A complex of F on the O site and Hf on the Y site (F_O–Hf_Y) in cubic Y2O3 (Ia-3, no. 206) (charge -1, spin 1/2, on the Y site with 6 O at a mean 2.28 Å, about C1 symmetry, nucleus: F with 3 Y at 2.26 to 2.38 Å, part of the defect, 2.32 Å from the atom with the most spin) was studied in hybrid DFT (HSE06) (remark: in a test radical the isotropic part was over 25% off the all-electron value), where its ¹⁹F isotropic hfc constant equals 9.85 MHz and its ¹⁹F dipolar hyperfine coupling T (A∥ = A_iso + 2T) equals 2.04 MHz.
Pd_n (n = 3) on O-precovered W(110) (½ ML O in threefold hollows, 2×1 periodicity) (most stable structure located, not reacted with the substrate) was studied in r²SCAN+rVV10 (remark: this method missed its lab check; rests on an intact structure that is metastable against reacting with the surface), where its per-atom dissociation energy of the supported cluster into isolated adatoms equals 0.13 eV, its dissociation energy for loss of one atom as an isolated adatom equals 0.26 eV and its E_b = (E_slab + n E_atom − E_cluster/slab)/n equals 4.36 eV.
Within HSE06 on r²SCAN geometries, an O atom (bonded to 1 In and 3 Zn at 1.96 to 2.35 Å) in In-Zn-O in the amorphous phase (In:Zn at. ratio 1:5) (defect-free, melt-quenched sample 6) (remark: such values missed their lab check; a learned potential made the glass) is found to have a C_Q(¹⁷O) of -1.68 MHz.
Within HISS, a silicon monovacancy near the interface of Si3N4 with the (111) face of silicon (in Si, 3.7 Å from interface 1, site coordinated by 4 Si, E_F at the Si VBM, chemical potential referenced to Si) (remark: one site in one model; the defect moves or rebonds away from this site; not checked against measurements) is found to have an E_f (q = +1) of 2.56 eV, an E_f (q = 0) of 2.00 eV, an E_f (q = -1) of 3.10 eV and an E_f (q = -2) of 4.84 eV.
Within DFT (r2SCAN), Sn-doped AlP (F-43m, 6.25% of Al sites substituted, 1.5×10²¹ cm⁻³) (non-SOC calculation, ordered array of neutral impurities, host at its undoped r2SCAN lattice constants) (remark: the same calculation in HSE06 missed its lab check) is found to have a calculated doping-induced band gap change between the host-like band edges of -0.023 eV.
An O atom (bonded to 1 In and 2 Ga; 3.29 Å from the defect) at interstitial H (charge -1; as a hydroxyl; nearest metals Ga at 2.4 Å, Ga at 2.8 Å, Zn at 2.8 Å, In at 2.9 Å and In at 3.1 Å) in amorphous In-Ga-Zn-O (In:Ga:Zn = 2:3:1) was studied in DFT (r2SCAN) (remark: not checked against measurements; a learned potential made the glass; it may ionize in a larger cell; metals trap two of the electrons, and in HSE06 such forms are almost never as stable as charge +1; includes a lasting rearrangement of the glass; without the cell's charged background, about 0.2 eV higher per unit of positive charge; with the core hole its sign may differ), where its O 1s BE shift (initial state only) vs. mean O BE of the defect-free film equals -0.12 eV and its initial-state oxygen 1s core-electron binding energy minus that of the same atom without the defect equals -0.40 eV.
F⁻ attack on Si(OH)3-CH2Si(OH)3 (a cluster representing SiC or SiCO) with Si–C cleavage in water (microsolvated by 3 extra waters, 1 mol/L etchant, associative route) was studied in ωB97M-V/C-PCM//B3LYP-D4 (remark: this method missed its lab check), where its reactant-complex free energy at 25 °C, referenced to the free reactants equals 2.8 kJ mol⁻¹, its Gibbs free energy change at 25 °C from the separated reactants to transition state 1 (Si-F bond-forming step) equals 35.1 kJ mol⁻¹, its free energy of the adduct intermediate relative to the isolated reactants at 25 °C equals 30.9 kJ mol⁻¹, its ΔG_TS2 relative to the free reactants (Si-C breaking with H transfer, T = 25 °C) equals 115.9 kJ mol⁻¹ and its Gibbs free energy of the product complex relative to the separated reactants at 25 °C equals -78.3 kJ mol⁻¹.
Within rev-vdW-DF2, the band of the torsion of CH3 bonded to three Mo (one mode per cell) at the reacting site after the step NMe2* → NMe* + CH3* (earlier: NMe2 is adsorbed alone) on Mo(110) (clean) (cell covering 1.1 square nanometres) (remark: not checked against measurements; the product may have lower forms) is found to have an I_IR per cell (E ⊥ surface) of 0.0 km/mol.
Within RPBE//rev-vdW-DF2, the reaction Ni(iPr-amd)2* → Ni(iPr-amd)* + iPr-amd* on Al/Ni-terminated NiAl(110) (iPr-amd: N,N'-diisopropylacetamidinate) (remark: the reactant is unbound in this method, so this means little) is found to have an activation energy (E_a) relative to the adsorbed reactant state of 0.27 eV.
NiCl2(ads) → NiCl(ads) + Cl(ads) on NiSi2(111) (Si termination, H precoverage 7.8 nm⁻²) (1.15 nm² of surface per periodic cell) was studied in optB88-vdW//rev-vdW-DF2 (remark: this method puts whole depositions too far uphill; the layer rearranges into a higher form than its reference, and a lower one may exist; it may split as it lands; an adsorbed state may be short-lived), where its reaction energy at infinite separation of the adsorbed species equals -0.34 eV.
Within PBEsol with a finer k-mesh on r²SCAN+rVV10 geometries, the Ru/o-ZrO2/Ru stack in short circuit ((111)-oriented Pca2_1 film, (0001)-oriented metal) (6 cation planes thick, hcp Ru strained to fit the film, abrupt single-domain model, polarization counted from cubic fluorite, with 1/2 N added for each outermost cation at its top interface, polarized toward the top interface) (remark: the same calculation in HSE06 missed its lab check) is found to have an electron Schottky barrier height with polarization pointing away from the interface of 1.44 eV, an electron barrier Φ_e at the interface with positive bound polarization charge of 1.77 eV, a depth of the valence-band maximum below the electrode Fermi level (P away from the interface) of 2.39 eV and a p-type Schottky barrier with polarisation pointing towards the interface of 2.06 eV.
Within r²SCAN+rVV10, the reaction Si-O + H2 → Si-H + H-O of one molecule with one Si-O bond in Si30B8O72 model of borosilicate glass with four B for every 15 Si (one typical bond, r = 1.62 Å, θ(Si–O–Si) = 136°, nearest neighbors of attacked Si: 4 O, of leaving O: 2 Si) (remark: this method missed its lab check on reaction energies; the glass is a bond-switching model) is found to have a ΔG_r (T = 25 °C, p_i = 1 bar for every gas) of 1.85 eV, a ΔG_r (T = 400 °C, p_i = 1 bar for every gas) of 2.32 eV and a ΔG_r (T = 900 °C, p_i = 1 bar for every gas) of 2.95 eV.